Calculated properties

amorphous Ga-Zn oxide (Ga:Zn = 1:2), Zn atom (neighbours O at 1.91, 1.97, 1.98 and 2.04 Å; nearest metal Zn at 2.77 Å; 3.56 Å from the defect) at interstitial H (charge +1; as a hydroxyl; nearest metals Ga at 2.5 Å, Zn at 2.6 Å, Zn at 2.7 Å, Ga at 2.8 Å and Zn at 3.0 Å); HSE06 on r²SCAN geometries (remark: such values missed their lab check; a learned potential made the glass; includes a lasting rearrangement of the glass; the sign means little, as η is near 1); quadrupole coupling C_Q of ⁶⁷Zn -17.1 MHz; field-gradient asymmetry η 0.92
tetragonal molybdenum disilicide (MoSi2) (space group I4/mmm), migration of the chlorine interstitial, on the way Cl takes a site of Si and pushes that atom out; r2SCAN meta-GGA (remark: not checked against measurements); migration barrier for diffusion in three dimensions (without zero-point energy) 1.59 eV; migration barrier for diffusion in three dimensions (with zero-point energy) 1.55 eV